DFT results

Crystal, Symmetry, Functional, net magnetic moment μ [μB/atom]
MnRu2Bi, "Fm-3m, cubic", r2SCAN, 1.04